DFT results

crystal & symmetry & system & method & remark & result \\
\hline
monoclinic CaAl$_{2}$SiO$_{6}$ & C2 & - & r2SCAN meta-GGA & - & net spin moment 0.0 Bohr magnetons per atom \\
hexagonal Mn5Si3 & P63/mcm & (0001) surface & r2SCAN meta-GGA & - & molecular NH$_{3}$ adsorption energy (DFT, r2SCAN) -1.22 eV \\
tetragonal Ti$_{2}$RuCu(100) slab & P4/mmm & - & r2SCAN meta-GGA & - & surface formation energy 2.2 J/m^2 \\
PbMgAl2Mo3O11 & P63mc & (11-20) surface & r2SCAN meta-GGA & - & surface formation energy 1.6 J/m^2 \\
monoclinic Gd$_{8}$RhTa$_{7}$O$_{32}$ & C2 & - & HSE06 hybrid DFT & - & calculated band gap E$_{g}$ 2.0 eV \\
monoclinic CuAlTeS & Cc & face: (1 1 0) & a search for surface states (r²SCAN) & - & calculated portion of the bandgap spanned by surface states 0.23 eV; calculated extension of filled surface states into the gap from the valence band edge 0.00 eV; calculated in-gap extent of unoccupied surface states below the bulk CBM 0.23 eV \\
orthorhombic HfSi(101) slab & Cmcm & - & r2SCAN meta-GGA & on (101), nearest to Hf and Si & r2SCAN E$_{act}$ for surface dissociation of NH$_{3}$ (gas-phase initial state) 0.04 eV; DFT-r2SCAN reaction barrier for NH$_{3}$ dissociation from the adsorbed molecular precursor 1.21 eV; E$_{TS}$(NH$_{3}$ dissociation, r²SCAN) 0.04 eV; E$_{FS}$(NH$_{3}$ dissociation, adjacent fragments, r²SCAN) -0.90 eV \\
monoclinic Bi$_{3}$GeVMoO$_{12}$ & P2 & - & r2SCAN meta-GGA & - & crystal density 7.17 g cm⁻³; energy above the convex hull of competing phases 23 meV atom⁻¹; E$_{coh}$ per atom 4.92 eV/atom \\
tetragonal Nb$_{3}$V$_{5}$O$_{20}$ & P4 & - & r2SCAN meta-GGA & - & mean atomic volume 13 Å^3/atom \\
CaWN2 & P21/m & - & HSE06 hybrid DFT & - & calculated band gap E$_{g}$ 0.0 eV \\
Ag8Mg15AuGa7TiS32 & P1 & - & r²SCANh & - & mean atomic volume 22 Å^3/atom \\
monoclinic InGa$_{2}$Te$_{3}$ & C2/m & - & HSE06 hybrid DFT & - & calculated minimum direct band gap 1.88 eV \\
rhombohedral Y$_{7}$ScO$_{12}$(0001) slab & R$\bar{3}$ & - & r2SCAN meta-GGA & - & E$_{vac}$ − E$_{VBM}$ 4.9 eV \\
tetragonal ThTiO$_{4}$ & I4$_{1}$/amd & - & r2SCAN meta-GGA & - & E$_{f}$ -3.7 eV/atom \\
rhombohedral GaAl$_{2}$Ge$_{2}$As$_{3}$(11$\bar{2}$0) slab & R3m & - & r2SCAN meta-GGA & - & surface formation energy 0.9 J/m^2 \\
Th4Ge3Bi & R-3m & (01-18) surface & r²SCAN+rVV10 & - & surface formation energy 1.0 J/m^2 \\
tetragonal Sc$_{4}$Hf$_{3}$N$_{8}$ & I4/mmm & - & r2SCAN meta-GGA & - & mean atomic volume 12 Å^3/atom \\
triclinic BaLaMgWO$_{5}$N & P1 & - & r2SCAN meta-GGA & - & net spin moment 0.0 Bohr magnetons per atom \\
tetragonal CdGa$_{2}$SnAs$_{4}$ & I$\bar{4}$2m & - & HSE06+D3 & - & calculated minimum direct band gap 0.80 eV; calculated band gap in the presence of spin-orbit coupling 0.68 eV; crystal density 5.68 g cm⁻³; energy above the convex hull of competing phases 23 meV atom⁻¹ \\
orthorhombic GaTi$_{3}$O$_{8}$ & Immm & - & r2SCAN meta-GGA & - & site magnetic moment (max.) 0.35 μ_B; saturation magnetic polarisation J$_{s}$ 0.00 T; absolute spin polarisation at the Fermi level 0.00 %; E(lowest non-FM order) − E(FM) -11 meV per magnetic atom \\
orthorhombic Ti$_{5}$NbN$_{4}$ & Pmmm & - & r2SCAN meta-GGA & the magnetic order is undecided & site magnetic moment (max.) 0.07 μ_B; saturation magnetic polarisation J$_{s}$ 0.04 T; absolute spin polarisation at the Fermi level 1 %; E(lowest non-FM order) − E(FM) 0.0 meV per magnetic atom \\
hexagonal CaIn$_{2}$P$_{2}$ & P$\bar{6}$m2 & interstitial hydrogen & r²SCAN, against HSE06's band edges & - & defect donor level below the conduction band edge 0.38 eV; energy separation between the deepest defect level and the nearest band edge 0.37 eV; defect acceptor level above the valence band edge 0.37 eV; formation energy of H_i⁺ at the VBM 1.45 eV \\
triclinic ZnNi$_{9}$O$_{10}$ & P$\bar{1}$ & - & r²SCAN+U & - & mean atomic volume 9 Å^3/atom \\
clinopyroxene CaFeGe$_{2}$O$_{6}$ & - & - & r²SCAN+U & - & calculated minimum direct band gap 1.48 eV \\
monoclinic LiLu$_{2}$CuSe$_{4}$ & P2$_{1}$/c & - & r2SCAN meta-GGA & - & mean atomic volume 23 Å^3/atom \\
orthorhombic CsCuHfTe$_{3}$ & Cmcm & - & r2SCAN meta-GGA & - & crystal density 6.44 g cm⁻³; energy above the convex hull of competing phases -14 meV atom⁻¹; E$_{coh}$ per atom 3.90 eV/atom; density of states at the Fermi level 0.02 per eV per atom \\
orthorhombic SrLaCuTiO$_{6}$ & Pmma & - & r²SCAN+U & - & E$_{f}$ -2.9 eV/atom \\
KNbSe2 & R3m & (0001) surface & r²SCAN+rVV10 & may be polar & surface formation energy 0.6 J/m^2 \\
monoclinic Cu$_{7}$ZnTa$_{7}$TcN$_{16}$ & C2/m & - & HSE06 hybrid DFT & - & calculated band gap E$_{g}$ 1.4 eV \\
hexagonal Mo$_{3}$Au$_{2}$N$_{2}$ & P6$_{3}$/mmc & - & r2SCAN meta-GGA & - & bulk elastic modulus 248 GPa \\
rhombohedral Al$_{17}$P$_{18}$H$_{3}$(11$\bar{2}$0) slab & R3m & - & r2SCAN meta-GGA & - & surface formation energy 0.8 J/m^2 \\
monoclinic ThCN & C2/m & nonmagnetic calculation & r2SCAN meta-GGA & - & mean atomic volume 17 Å^3/atom \\